Si₃Ge:Te (P-4m2, [Te] = 1.9×10²⁰ cm⁻³, 1.56% of Ge sites), ordered alloy, neutral dopants in a periodic supercell, undoped r2SCAN lattice parameters, without SOC by TASK on r2SCAN geometries (remark: not checked against measurements; its carriers are neither clearly free nor bound; the conduction band edge is ill-defined) -> shift on doping of the lowest level into which the conduction band edge splits -0.172 eV, spectral weight of the lowest level into which the conduction band edge splits 81 %, shift on doping of the second-lowest level into which the conduction band edge splits 0.285 eV, spectral weight of the second-lowest level into which the conduction band edge splits 13 %
heavily tellurium-doped GaP (F-43m, 1.5×10²¹ dopant atoms/cm³ on 6.25% of the phosphorus sites), non-SOC calculation, ordered array of neutral impurities, host at its undoped r2SCAN lattice constants by HSE06 on r2SCAN geometries (remark: not checked against measurements) -> shift on doping of the lowest level into which the conduction band edge splits -0.222 eV, spectral weight of the lowest level into which the conduction band edge splits 75 %, shift on doping of the second-lowest level into which the conduction band edge splits 0.183 eV, spectral weight of the second-lowest level into which the conduction band edge splits 23 %
MgZnO₂:Ta (space group Pmc2₁) with Ta substituting 6.25% of Mg, [Ta_Mg] = 1.3×10²¹ cm⁻³, ordered alloy, periodic array of neutral dopants, at the undoped r2SCAN lattice, site symmetry 1, no spin-orbit coupling by TASK on r2SCAN geometries (remark: not checked against measurements; another form is close in energy, and other methods may prefer it) -> shift on doping of the lowest level into which the conduction band edge splits -1.601 eV, spectral weight of the lowest level into which the conduction band edge splits 26 %, shift on doping of the second-lowest level into which the conduction band edge splits 0.247 eV, spectral weight of the second-lowest level into which the conduction band edge splits 66 %
GaAlAs₂ (space group P-4m2) with 12.5% of the Ga atoms replaced by C (1.4×10²¹ cm⁻³), ordered alloy, neutral dopants in a periodic supercell, undoped r2SCAN lattice parameters, without SOC by LAK on r2SCAN geometries (remark: not checked against measurements; its carriers are neither clearly free nor bound; the conduction band edge is ill-defined) -> shift on doping of the lowest level into which the conduction band edge splits (majority spin) -1.166 eV, spectral weight of the lowest level into which the conduction band edge splits (majority spin) 27 %, shift on doping of the second-lowest level into which the conduction band edge splits (majority spin) -0.118 eV, spectral weight of the second-lowest level into which the conduction band edge splits (majority spin) 45 %, shift on doping of the third-lowest level into which the conduction band edge splits (majority spin) 0.604 eV, spectral weight of the third-lowest level into which the conduction band edge splits (majority spin) 15 %
AlP (F-43m) with Ge on 3.12% of the P sites (7.6×10²⁰ cm⁻³), periodic array of neutral dopants, at the undoped r2SCAN lattice, site symmetry -43m, no spin-orbit coupling by TASK on r2SCAN geometries (remark: not checked against measurements; another form is close in energy, and other methods may prefer it; its carriers are neither clearly free nor bound) -> shift on doping of the lowest level into which the conduction band edge splits (minority spin) 0.004 eV, spectral weight of the lowest level into which the conduction band edge splits (minority spin) 33 %, shift on doping of the second-lowest level into which the conduction band edge splits (minority spin) 0.050 eV, spectral weight of the second-lowest level into which the conduction band edge splits (minority spin) 66 %
sulfur-doped AlP (F-43m) with a dopant concentration of 7.6×10²⁰ atoms/cm³ (3.12% of the phosphorus replaced), non-SOC calculation, ordered array of neutral impurities, host at its undoped r2SCAN lattice constants by TASK on r2SCAN geometries (remark: not checked against measurements) -> shift on doping of the lowest level into which the conduction band edge splits -0.157 eV, spectral weight of the lowest level into which the conduction band edge splits 33 %, shift on doping of the second-lowest level into which the conduction band edge splits -0.034 eV, spectral weight of the second-lowest level into which the conduction band edge splits 67 %
heavily lead-doped GaAs (F-43m, 1.4×10²¹ dopant atoms/cm³ on 6.25% of the gallium sites), non-SOC calculation, ordered array of neutral impurities, host at its undoped r2SCAN lattice constants by TASK on r2SCAN geometries (remark: not checked against measurements; its carriers are neither clearly free nor bound; the conduction band edge is ill-defined) -> shift on doping of the lowest level into which the conduction band edge splits (minority spin) -0.368 eV, spectral weight of the lowest level into which the conduction band edge splits (minority spin) 55 %, shift on doping of the second-lowest level into which the conduction band edge splits (minority spin) 0.198 eV, spectral weight of the second-lowest level into which the conduction band edge splits (minority spin) 43 %
carbon-doped GaP (F-43m) with a dopant concentration of 3.9×10²⁰ atoms/cm³ (1.56% of the gallium replaced), non-SOC calculation, ordered array of neutral impurities, host at its undoped r2SCAN lattice constants by LAK on r2SCAN geometries (remark: not checked against measurements) -> shift on doping of the lowest level into which the conduction band edge splits (majority spin) -0.061 eV, spectral weight of the lowest level into which the conduction band edge splits (majority spin) 61 %, shift on doping of the second-lowest level into which the conduction band edge splits (majority spin) 0.090 eV, spectral weight of the second-lowest level into which the conduction band edge splits (majority spin) 29 %
selenium-doped AlAs (F-43m) with a dopant concentration of 6.8×10²⁰ atoms/cm³ (3.12% of the arsenic replaced), non-SOC calculation, ordered array of neutral impurities, host at its undoped r2SCAN lattice constants by r²SCAN (remark: not checked against measurements) -> shift on doping of the lowest level into which the conduction band edge splits -0.123 eV, spectral weight of the lowest level into which the conduction band edge splits 32 %, shift on doping of the second-lowest level into which the conduction band edge splits -0.006 eV, spectral weight of the second-lowest level into which the conduction band edge splits 67 %
Fe-doped 2H-WS₂ (P63/mmc) with 4.17% of W sites substituted (7.7×10²⁰ cm⁻³), bulk layered crystal, ordered array of neutral dopants, lattice fixed at undoped r2SCAN+rVV10, site symmetry -6m2, no SOC by LAK on r2SCAN+rVV10 geometries (remark: not checked against measurements; another form is close in energy, and other methods may prefer it) -> shift on doping of the lowest level into which the conduction band edge splits (minority spin) -0.190 eV, spectral weight of the lowest level into which the conduction band edge splits (minority spin) 10 %, shift on doping of the second-lowest level into which the conduction band edge splits (minority spin) -0.009 eV, spectral weight of the second-lowest level into which the conduction band edge splits (minority spin) 78 %, shift on doping of the third-lowest level into which the conduction band edge splits (minority spin) 0.082 eV, spectral weight of the third-lowest level into which the conduction band edge splits (minority spin) 7 %